Calculated properties

Crystal & System & Method & Remark & Result \\
\hline
Al(CH$_3$)$_2$F adsorbate on W(110) & - & rev-vdW-DF2 & a bond is so stretched that an adsorbate may be little more than its pieces; some starts fell apart, so it may be short-lived & ΔE$_{ZPE}$ upon adsorption -0.02 eV; Bader charge on the adsorbate (net) -0.35 e; ΔΦ upon adsorption (1 adsorbate per 1.14 nm²) -0.06 eV; top harmonic vibrational frequency of the adsorbed species 2974 1/cm \\
AlI(CH$_3$CH(CH$_2$)CH$_3$)2 adsorbed on the mixed Al–Sc termination of Al$_3$Sc(111) & - & rev-vdW-DF2 & an adsorbate has partly split; some starts fell apart, so it may be short-lived & ΔE$_{ZPE}$ upon adsorption -0.02 eV; Bader charge on the adsorbate (net) -0.72 e; ΔΦ upon adsorption (1 adsorbate per 2.03 nm²) -0.21 eV; top harmonic vibrational frequency of the adsorbed species 3007 1/cm \\
SiI$_3$OC(CH$_3$)(CHC(CH$_3$)(O))* on mixed Co/Si-terminated CoSi(100) & - & rev-vdW-DF2 & a lower, chelated state may have been missed & ΔE$_{ZPE}$ upon adsorption -0.05 eV; Bader charge on the adsorbate (net) -0.85 e; ΔΦ upon adsorption (1 adsorbate per 1.56 nm²) -0.60 eV; top harmonic vibrational frequency of the adsorbed species 3070 1/cm \\
Al(C$_2$H$_5$)F$_2$/RhAl(110) with mixed Al/Rh termination & - & rev-vdW-DF2 & - & ΔE$_{ZPE}$ upon adsorption 0.01 eV; Bader charge on the adsorbate (net) -0.34 e; ΔΦ upon adsorption (1 adsorbate per 1.01 nm²) -0.08 eV; top harmonic vibrational frequency of the adsorbed species 2980 1/cm \\
CH3CHCHC(CH3)O adsorbed on Al-terminated RuAl(100) & - & rev-vdW-DF2 & - & ΔE$_{ZPE}$ upon adsorption 0.02 eV; Bader charge on the adsorbate (net) -1.64 e; ΔΦ upon adsorption (1 adsorbate per 1.07 nm²) 0.24 eV; top harmonic vibrational frequency of the adsorbed species 3020 1/cm \\
CH3CHO adsorbed on Ru(10-15) & - & rev-vdW-DF2 & - & ΔE$_{ZPE}$ upon adsorption 0.01 eV; Bader charge on the adsorbate (net) -0.42 e; ΔΦ upon adsorption (1 adsorbate per 1.35 nm²) -0.27 eV; top harmonic vibrational frequency of the adsorbed species 3055 1/cm \\
SiI$_2$* on the Si-terminated hexagonal MoSi$_2$(10-11) surface & - & rev-vdW-DF2 & the surface itself rearranges & ΔE$_{ZPE}$ upon adsorption 0.03 eV; Bader charge on the adsorbate (net) -0.20 e; ΔΦ upon adsorption (1 adsorbate per 1.07 nm²) -0.08 eV; top harmonic vibrational frequency of the adsorbed species 379 1/cm \\
CH$_4$* on Si-terminated CoSi$_2$(111) & - & rev-vdW-DF2 & - & ΔE$_{ZPE}$ upon adsorption 0.02 eV; Bader charge on the adsorbate (net) -0.02 e; ΔΦ upon adsorption (1 adsorbate per 1.12 nm²) -0.03 eV; top harmonic vibrational frequency of the adsorbed species 3057 1/cm \\
SiHF3 adsorbed on Ir(111) & - & rev-vdW-DF2 & - & ΔE$_{ZPE}$ upon adsorption 0.01 eV; Bader charge on the adsorbate (net) -0.04 e; ΔΦ upon adsorption (1 adsorbate per 1.03 nm²) 0.11 eV; top harmonic vibrational frequency of the adsorbed species 2267 1/cm \\
SiH$_2$Cl$_2$* on Si-terminated TaSi$_2$(10-12) & - & rev-vdW-DF2 & some starts fell apart, so it may be short-lived & ΔE$_{ZPE}$ upon adsorption -0.04 eV; Bader charge on the adsorbate (net) -0.70 e; ΔΦ upon adsorption (1 adsorbate per 1.53 nm²) 0.14 eV; top harmonic vibrational frequency of the adsorbed species 1473 1/cm \\
N$_2$H$_4$ adsorbate on Mo(321) & - & rev-vdW-DF2 & - & ΔE$_{ZPE}$ upon adsorption 0.06 eV; Bader charge on the adsorbate (net) 0.03 e; ΔΦ upon adsorption (1 adsorbate per 1.11 nm²) -1.11 eV; top harmonic vibrational frequency of the adsorbed species 3391 1/cm \\
AlI3 adsorbed on Al/Ni-terminated NiAl(110) & - & rev-vdW-DF2 & - & ΔE$_{ZPE}$ upon adsorption 0.01 eV; Bader charge on the adsorbate (net) 0.01 e; ΔΦ upon adsorption (1 adsorbate per 0.94 nm²) 0.08 eV; top harmonic vibrational frequency of the adsorbed species 314 1/cm \\
atomic Cl adsorbate/Ti$_5$Si$_3$(0001) (mixed Si/Ti termination) & - & rev-vdW-DF2 & the program warned about an electronic state & ΔE$_{ZPE}$ upon adsorption 0.04 eV; Bader charge on the adsorbate (net) -0.73 e; ΔΦ upon adsorption (1 adsorbate per 1.44 nm²) -0.01 eV; top harmonic vibrational frequency of the adsorbed species 214 1/cm \\
AlH2(CH3) adsorbed on Al-terminated θ-CuAl2(001) & - & rev-vdW-DF2 & - & ΔE$_{ZPE}$ upon adsorption 0.08 eV; ΔΦ upon adsorption (1 adsorbate per 1.46 nm²) -0.06 eV; top harmonic vibrational frequency of the adsorbed species 3021 1/cm \\
SiCl3F adsorbed on Ni/Si-terminated NiSi(111) & - & rev-vdW-DF2 & - & ΔE$_{ZPE}$ upon adsorption 0.02 eV; Bader charge on the adsorbate (net) -0.04 e; ΔΦ upon adsorption (1 adsorbate per 1.16 nm²) 0.03 eV; top harmonic vibrational frequency of the adsorbed species 899 1/cm \\
cyclic adsorbate cyclo[CH$_2$CH$_2$CH$_2$CH$_2$CH$_2$CH$_2$] on a Ni(111) slab & - & rev-vdW-DF2 & - & ΔE$_{ZPE}$ upon adsorption -0.06 eV; Bader charge on the adsorbate (net) 0.00 e; ΔΦ upon adsorption (1 adsorbate per 0.85 nm²) -0.73 eV; top harmonic vibrational frequency of the adsorbed species 2960 1/cm \\
iPr-dad adsorbed on Al/Co-terminated CoAl(110) & iPr-dad: 1,4-diisopropyl-1,4-diazabutadiene & rev-vdW-DF2 & - & ΔE$_{ZPE}$ upon adsorption 0 eV; Bader charge on the adsorbate (net) -1.63 e; ΔΦ upon adsorption (1 adsorbate per 1.6 nm²) -0.75 eV; top harmonic vibrational frequency of the adsorbed species 3013 1/cm \\
Si$_3$H$_8$ adsorbed on the TiSi$_2$ (131) facet terminated by silicon and titanium (C54 structure, a axis shortest, c axis longest) & - & rev-vdW-DF2 & - & ΔE$_{ZPE}$ upon adsorption -0.04 eV; Bader charge on the adsorbate (net) -1.37 e; ΔΦ upon adsorption (1 adsorbate per 1.11 nm²) 0.16 eV; top harmonic vibrational frequency of the adsorbed species 2118 1/cm \\
HF adsorbed on RhSi(011) (MnP type, b < a < c setting) with Si termination & - & rev-vdW-DF2 & - & ΔE$_{ZPE}$ upon adsorption 0.03 eV; Bader charge on the adsorbate (net) -0.10 e; ΔΦ upon adsorption (1 adsorbate per 1.58 nm²) 0.34 eV; top harmonic vibrational frequency of the adsorbed species 3446 1/cm \\
CH$_3$CH$_2$CH$_3$* on Si-terminated Mo$_5$Si$_3$(110) & - & rev-vdW-DF2 & - & ΔE$_{ZPE}$ upon adsorption 0.01 eV; Bader charge on the adsorbate (net) -0.05 e; ΔΦ upon adsorption (1 adsorbate per 1.01 nm²) -0.08 eV; top harmonic vibrational frequency of the adsorbed species 2997 1/cm \\
O$_2$ adsorbate on Rh(111) & - & rev-vdW-DF2 & some starts fell apart, so it may be short-lived & ΔE$_{ZPE}$ upon adsorption 0.04 eV; Bader charge on the adsorbate (net) -0.73 e; ΔΦ upon adsorption (1 adsorbate per 1.01 nm²) 0.24 eV; top harmonic vibrational frequency of the adsorbed species 662 1/cm \\
MoOCl$_3$* on Si-terminated Mo$_3$Si(110) & - & rev-vdW-DF2 & - & ΔE$_{ZPE}$ upon adsorption 0.03 eV; Bader charge on the adsorbate (net) -2.11 e; ΔΦ upon adsorption (1 adsorbate per 1.35 nm²) 0.53 eV; top harmonic vibrational frequency of the adsorbed species 574 1/cm \\
CH$_2$CCH$_2$* on the Mo/N-terminated β-Mo$_2$N(001) surface & - & rev-vdW-DF2 & - & ΔE$_{ZPE}$ upon adsorption 0.03 eV; Bader charge on the adsorbate (net) -0.96 e; ΔΦ upon adsorption (1 adsorbate per 1.08 nm²) -0.01 eV; top harmonic vibrational frequency of the adsorbed species 3073 1/cm \\
Si-terminated TiSi(210) (lattice constants b < c < a) with adsorbed SiBrI$_3$ & - & rev-vdW-DF2 & an adsorbate has partly split; some starts fell apart, so it may be short-lived & ΔE$_{ZPE}$ upon adsorption -0.02 eV; Bader charge on the adsorbate (net) -0.88 e; ΔΦ upon adsorption (1 adsorbate per 0.97 nm²) 0.73 eV; top harmonic vibrational frequency of the adsorbed species 353 1/cm \\
CH3Cl adsorbed on Si-terminated HfSi(210) (axes b < c < a) & - & rev-vdW-DF2 & - & ΔE$_{ZPE}$ upon adsorption 0.03 eV; Bader charge on the adsorbate (net) -0.05 e; ΔΦ upon adsorption (1 adsorbate per 1.07 nm²) -0.64 eV; top harmonic vibrational frequency of the adsorbed species 3087 1/cm \\
CH$_3$I/γ-TiAl(110) (Al-terminated) & - & rev-vdW-DF2 & - & ΔE$_{ZPE}$ upon adsorption 0.02 eV; Bader charge on the adsorbate (net) -0.02 e; ΔΦ upon adsorption (1 adsorbate per 1.37 nm²) -0.39 eV; top harmonic vibrational frequency of the adsorbed species 3105 1/cm \\
SiH$_3$I adspecies on the Si-terminated (011) surface of IrSi (cell axes b < a < c) & - & rev-vdW-DF2 & some starts fell apart, so it may be short-lived & ΔE$_{ZPE}$ upon adsorption -0.01 eV; Bader charge on the adsorbate (net) 0.09 e; ΔΦ upon adsorption (1 adsorbate per 1.57 nm²) -0.40 eV; top harmonic vibrational frequency of the adsorbed species 2194 1/cm \\
Al(C2H5)2(CH3O) adsorbed on Al-terminated Al3Ta(110) & - & rev-vdW-DF2 & some starts fell apart, so it may be short-lived & ΔE$_{ZPE}$ upon adsorption 0.01 eV; Bader charge on the adsorbate (net) -0.95 e; ΔΦ upon adsorption (1 adsorbate per 1.4 nm²) -0.45 eV; top harmonic vibrational frequency of the adsorbed species 3005 1/cm \\
CH$_3$NC(CH$_3$)NCH$_2$ on CsCl-type RuSi(110) terminated by both Ru and Si & - & rev-vdW-DF2 & - & ΔE$_{ZPE}$ upon adsorption 0.08 eV; Bader charge on the adsorbate (net) -0.82 e; ΔΦ upon adsorption (1 adsorbate per 0.97 nm²) -1.31 eV; top harmonic vibrational frequency of the adsorbed species 3061 1/cm \\